First-principles data

Q: What does RPBE ΔSCF on r²SCAN+rVV10 geometries give for a Cl atom (bonded to 3 Mo of the surface) of reacted SiHCl3 (split into Cl2HSi (on O) and Cl (on Mo)) on Mo(110), with half a layer of O in threefold hollows (2×1) (coverage 0.89 per nm²) (remark: not checked against measurements; other products may be lower)?
A: The Cl 2p3/2 binding energy shift relative to Cl bonded to Si in gas-phase SiHCl₃ (work function of the adsorbate-free surface added) is -2.48 eV.